Calculated properties

HSE06 ΔSCF on r²SCAN geometries gives a Sb–C defect pair (Sb_Si–C_i) in Si (charge -1, atom: Sb with 5 Si at 2.56 to 2.88 Å, part of the defect) (remark: such values missed their lab check, which had only other elements; one k-point can split like atoms by about 0.3 eV) a ΔEB(Sb 3d) relative to Sb_Si (q = +1) of -0.97 eV. transition-state theory on r²SCAN+rVV10 gives the reaction O-H* + HfCp(NMe2)3 → O-Hf(C5H5)(NMe2)2* + HNMe2 (HfCp(NMe2)3 = (cyclopentadienyl)tris(dimethylamido)hafnium) at a full inhibitor layer of hexanethiol (bound by HexSH + OH* → C6H13S* + H2O; 4.2 per nm²), less one molecule per cell, on amorphous HfO2 with 6.7 OH/nm² (1.19 nm² supercell, gas pressure 10 Pa) (remark: not checked against measurements; a surface atom is drawn up, over an unknown barrier; an unconfirmed saddle; one patch of a glass that a learned potential made; with estimated vibrations) a log₁₀ of the Arrhenius prefactor for the surface reaction starting from the adsorbed state, in s⁻¹, at 250 °C of 8.1 and a log k (base 10, k in s⁻¹) for the surface reaction from the adsorbed state at 250 °C of -10.0. PBE0-D3(BJ)/SMD//B3LYP-D4 predicts that the aqueous cleavage of the Si-H bond of Si(OSiH3)3-H (a cluster model of silicon's native oxide) by HO2⁻ (keeping its O-O bond) (with 3 extra explicit water molecules and 1 M etchant, via an associative route) (remark: this method missed its lab check; the change with temperature is unreliable) has a log₁₀(k_TST/s⁻¹) per bond (80 °C, [etchant] = 1 M) of 4.5. DD-RSH-CAM gives a La atom occupying a Ge lattice site (La_Ge) in GeSi3 (space group P-4m2, no. 115) (ordered alloy) a dNN(La–Si) at q = +1 of 2.85 Å, a La displacement from the ideal lattice site, charge state +1 of 1.09 Å, a dNN(La–Si) at q = 0 of 2.95 Å, a La displacement from the ideal lattice site, charge state 0 of 1.02 Å, a dNN(La–Si) at q = -1 of 2.82 Å and a La displacement from the ideal lattice site, charge state -1 of 1.07 Å. r²SCAN+rVV10 gives wurtzite Al0.75Sc0.25N in which Ca replaces 6.25% of the cations and 2.08% of the N sites are left vacant for charge compensation (zero pressure, one Al33Sc12Ca3N47 SQS) a mean Z*⊥(N), perpendicular to c of -2.73 e and a Z*33(N), mean, with axis 3 along c of -2.90 e. DFT-PBEsol predicts that TaRhSi (space group Pnma, no. 62) (at the r2SCAN equilibrium geometry, lattice constants ordered b < a < c) has a vF (Fermi-surface average) of 3.13 ×10⁵ m/s. ωB97M-V/SMD//B3LYP-D4 predicts that the third transition state in the aqueous oxidation of the Si-Si bond of SiH2(OH)-SiH3 (a cluster model of silicon) by H2O2 (3 further explicit waters, etchant at 1 mol/L, multistep oxidation; at this point: Si-O forms, Si-Si breaks, O-O breaks and H transfer) has a Wiberg index of the scissile Si–Si bond to the leaving group of 0.71, an IAO charge on the central Si atom of 0.99 e and an IAO atomic charge on the departing Si atom of 0.32 e. ωB97M-V//ωB97X-D3(BJ) gives loss of OH from gas-phase HfF2(OH)2⁺ to form HfF2(OH)⁺ (remark: not checked against measurements) a dissociation energy (T = 0 K) of 1.73 eV. PBEsol + Boltzmann transport with a constant mean free path gives BaPdSb2 (space group Cmcm, no. 63) (relaxed using the r2SCAN functional, a the shortest axis and b the longest) (remark: not checked against measurements; without dispersion, so weakly bound layers or chains may lie too far apart) a relative resistivity change in a transverse magnetic field (orbital effect, averaged over three axes, B times mean free path of 100 T nm) of 3.5 %, a relative resistivity change in a transverse magnetic field (orbital effect, averaged over three axes, B times mean free path of 1000 T nm) of 65 %, an ordinary (orbital) longitudinal magnetoresistance averaged over three axes at a field–mean-free-path product of 100 T nm of 1.6 % and an ordinary (orbital) longitudinal magnetoresistance averaged over three axes at a field–mean-free-path product of 1000 T nm of 23 %. DFT-HSE06 gives Cu on La's site in hexagonal La2O3 (space group P-3m1) (in its lowest form at each charge) (remark: the supercell may bias an open shell's anisotropy; not checked against measurements) an E_f(strained) − E_f(unstrained) for q = -1 at EF = E_VBM, hydrostatic ΔV/V0 = -1.5% of -45 meV, an E_f(strained) − E_f(unstrained) for q = -1 at EF = E_VBM, hydrostatic ΔV/V0 = +1.5% of 28 meV, a change in defect formation energy at +2% biaxial strain in the (001) plane for charge state -1, with the Fermi level at the VBM of -220 meV, a formation energy at -1% strain under [100] uniaxial stress relative to the unstrained crystal, charge state -1, energetically most favourable orientation, Fermi level at the valence band maximum of -50 meV and a formation energy at +1% strain under [100] uniaxial stress relative to the unstrained crystal, charge state -1, energetically most favourable orientation, Fermi level at the valence band maximum of -67 meV. r²SCAN+rVV10 predicts that cation-codoped polar orthorhombic Hf0.5Zr0.5O2 containing Ga (3.12% of cation sites) and Ta (3.12% of cation sites) (zero pressure, one Hf15Zr15GaTaO64 SQS) has an average Born effective charge of Ga of 3.67 e, an average Born effective charge of Hf of 5.25 e, an average Born effective charge of Zr of 5.32 e, an average Born effective charge of Ta of 6.27 e and an average Born effective charge of O of -2.63 e. DFT-r2SCAN predicts that antipolar orthorhombic (Pbca) Hf0.5Zr0.5O2 with Si on 6.25% of the cation sites (clamped to the polar phase's (111) plane at 0% biaxial strain, in its own lowest orientation, one quasi-random Hf15Zr15Si2O64 cell) (remark: not checked against measurements) has an energy relative to the polar orthorhombic Pca2_1 film of 30.1 meV per formula unit. optB88-vdW//rev-vdW-DF2 predicts that Me-amd adsorbed on Al/Co-terminated CoAl(110) (Me-amd: N,N'-dimethylacetamidinate) (remark: the same calculation in rev-vdW-DF2 missed its lab check) has a ΔE_form with CH4, NH3 and H2 gases as the energy reference of 2.75 eV. r²SCAN+rVV10 gives the reaction Cl(g) + H* → HCl(g) (abstraction by a radical) at a surface Si atom on H-covered Si(001)-2×1 (2.36 nm² cell) (remark: not checked against measurements; the path is probably at a poor site) a reaction energy ΔE, separated reactants → separated products of -1.10 eV, a reaction energy excluding product desorption (separated reactants to adsorbed products) of -1.32 eV and a desorption energy E_des (gaseous product) of 0.22 eV. r²SCAN+rVV10 + spin-orbit coupling gives Sn_S point defect in suspended monolayer 1T-HfS2 (remark: such values missed their lab check) a (-1/-2) double acceptor level above the valence band of 2.15 eV, a (-1/-2) double acceptor level below the conduction band of -0.59 eV and a CTL (-1/-2) w.r.t. vacuum of -4.49 eV. RPBE on r²SCAN geometries predicts that a Na atom occupying a Ni lattice site (Na_Ni) in NiSi (space group Pnma, no. 62) (remark: not checked against measurements) has a Na impurity formation energy, referenced to bulk Na and bulk Ni of 4.16 eV. r²SCAN + Boltzmann transport predicts that CsCl-type NiAl(110) under a thin melt-quenched SiO2 layer deposited with about 4 extra O atoms per nm² (layer of 43 atoms per nm², mean of 2 samples, 93 Å² surface cell) (remark: this method missed its lab check on pure metals; a learned potential made the layer) has a non-specularity 1 − p of electron scattering (0 if specular) of 0.798, a surface-scattering contribution to the resistivity–thickness product per surface, thick-film limit, averaged over current directions of 11.05 μΩ cm nm, a thickness-normalized surface resistivity contribution, Δρ·t per surface, thick film, [001] current direction of 8.27 μΩ cm nm and a thickness-normalized surface resistivity contribution, Δρ·t per surface, thick film, [1-10] current direction of 13.83 μΩ cm nm. RPBE on rescaled r²SCAN geometries gives a freestanding 1.19-nm-thick (111)-oriented thin film of Au (space group Fm-3m, no. 225) (d = 5 ML, current parallel to [1-21], T = 300 K) (remark: not checked against measurements) a conductance per unit width in the ballistic limit (Fermi energy shifted by -0.2 eV) of 12.6 G₀/nm, a conductance per unit width in the ballistic limit (Fermi energy shifted by -0.1 eV) of 12.9 G₀/nm, a conductance per unit width in the ballistic limit (Fermi energy shifted by +0.1 eV) of 13.1 G₀/nm and a conductance per unit width in the ballistic limit (Fermi energy shifted by +0.2 eV) of 13.0 G₀/nm. r²SCAN+rVV10 predicts that an adatom of Au on free-standing monolayer MoS2 (2H) under 2% biaxial compression has a stable charge state at midgap Fermi level of 0.00 e. HSE06 on r²SCAN geometries predicts that an O atom (bonded to 1 In and 3 Ga; 3.89 Å from the defect) at an O vacancy (charge 0; the missing O was bonded to 1 In and 2 Ga; nearest metals Ga at 1.7 Å, In at 2.0 Å, Ga at 2.1 Å, Ga at 3.0 Å and Zn at 3.3 Å) in a-InGaZnO4 (cooling rate 270 K/ps) (remark: such values missed their lab check; a learned potential made the glass) has a ¹⁷O QCC (C_Q) of -2.07 MHz. scalar-relativistic CCSD(T) gives a free pair of neutral sodium and bismuth atoms (energies in the center-of-mass system, classical scattering by the repulsive branch of the lowest state identified) (remark: not checked against measurements) a momentum-transfer cross section at 100 eV of 4.00 Å². transition-state theory on r²SCAN+rVV10 predicts that the reaction [C4H8S]H* + RuO4 → [C4H8S]ORuO2(OH)* at a full inhibitor layer of butanethiol (bound by BuSH → C4H9S* + ½ H2; 6.1 per nm²) on clean copper (111) surface (1.48 nm² supercell, gas pressure 10 Pa) (remark: not checked against measurements; an unconfirmed saddle; the adsorbed precursor is ionized, so this holds only at about one per cell; with estimated vibrations) has a log₁₀ of the Arrhenius prefactor for the surface reaction starting from the adsorbed state, in s⁻¹, at 250 °C of 12.3 and a log k (base 10, k in s⁻¹) for the surface reaction from the adsorbed state at 250 °C of 0.3. optB86b-vdW on r²SCAN geometries predicts that a Mo interstitial defect (Mo_i) in WC (space group P-6m2, no. 187) (remark: not checked against measurements) has a heat of solution of Mo from bulk molybdenum of 11.01 eV. scalar-relativistic PBE0 gives an isolated pair of neutral Ti and Rh atoms (lowest electronic state found, head-on collision, by centre-of-mass energy) (remark: not checked against measurements) a r_min(E = 1 eV) of 1.535 Å, a r_min(E = 3 eV) of 1.488 Å, a r_min(E = 10 eV) of 1.378 Å, a r_min(E = 30 eV) of 1.220 Å, a r_min(E = 100 eV) of 1.003 Å and a r_min(E = 300 eV) of 0.799 Å. CCSD(T)//ωB97X-D3(BJ) predicts that the dissociative (e,2e) reaction of gas-phase CoClBr2 leading to neutral CoClBr and the Br⁺ ion (remark: not checked against measurements; some of this molecule's thresholds have a large triples correction) has a thermodynamic threshold (T = 0 K) of 12.99 eV. scalar-relativistic PBE0 predicts that a free pair of neutral hydrogen and vanadium atoms (lowest-energy electronic solution found, vs. two non-interacting atoms) (remark: not checked against measurements) has a V(r = 0.05 Å) of 4680.4 eV, a V(r = 0.07 Å) of 2980.6 eV, a V(r = 0.1 Å) of 1775.3 eV, a V(r = 0.125 Å) of 1257.8 eV, a V(r = 0.15 Å) of 939.5 eV and a V(r = 0.2 Å) of 577.6 eV. scalar-relativistic r²SCAN predicts that a free pair of neutral scandium and cesium atoms (most stable electronic state found) has an ε_HOMO(R = 1.2 Å) of -3.96 eV, an ε_HOMO(R = 1.3 Å) of -3.34 eV, an ε_HOMO(R = 1.4 Å) of -3.23 eV, an ε_HOMO(R = 1.5 Å) of -2.81 eV, an ε_HOMO(R = 1.6 Å) of -2.69 eV and an ε_HOMO(R = 1.8 Å) of -2.78 eV. rev-vdW-DF2 predicts that Ru_2 cluster on the clean InP(110) surface (most stable structure found, including reactions with the surface) (remark: the same calculation in r2SCAN+rVV10 missed its lab check; may include a change of the surface itself; an atom lies within the surface; it reacts with the surface, and a lower structure may well be missing) has an E/atom above the bulk metal of 1.34 eV and an Eb/n relative to isolated gas-phase atoms (positive = bound) of 5.82 eV. harmonic transition-state theory on r²SCAN+rVV10//rev-vdW-DF2 predicts that the reaction Al(N(CH3)2)2(CH3)* → Al(N(CH3)2)2* + CH3* on Al-terminated Al3Ta(110) (remark: the same calculation in rev-vdW-DF2 missed its lab check on barriers) has a log10 k_fwd (s⁻¹) at 200 °C of 1.3, a log10 k_fwd (s⁻¹) at 300 °C of 3.4, a log10 k_fwd (s⁻¹) at 400 °C of 4.9, a log10(k_rev/s⁻¹) at 300 °C, per site at unit coverages of 8.1 and a reactive sticking coefficient at 300 °C (log10) of 0.0. rev-vdW-DF2 predicts that SiHCl2* dissociation to SiHCl* + Cl* on the CoSi2(110) surface exposing both Co and Si (remark: not checked against measurements) has a ΔE_rxn (species adsorbed separately) of -0.01 eV. HSE06 on r²SCAN+rVV10 geometries gives a free-standing (001) film of 2 cation layers cut from θ (C2/m) Al2O3 (indexed on a 11.8 × 2.9 × 5.6 Å cell, bare) (remark: not checked against measurements; the film left that phase as it relaxed, and what it became depends on the search; the k-mesh can miss a band edge) an average ionization potential of the two surfaces of 7.64 eV, an average electron affinity (EA) of the top and bottom surfaces of 2.81 eV and a calculated band gap (counting any surface states) of 4.83 eV. DFT-HSE06 gives polar orthorhombic (Pca21) HfO2 with Mg on 3.12% of the cation sites and compensating vacancies on 1.56% of the O sites (stress-free, one quasi-random Hf31MgO63 cell, single domain, axis 1 the long one and 3 along the polarization as counted from fluorite) (remark: not checked against measurements) a piezoelectric stress constant e33 of -1.18 C/m², a piezoelectric stress constant e31 of -1.76 C/m², a piezoelectric stress constant e32 of -1.38 C/m², a piezoelectric stress constant e15 of -0.31 C/m² and a piezoelectric stress constant e24 of 0.51 C/m².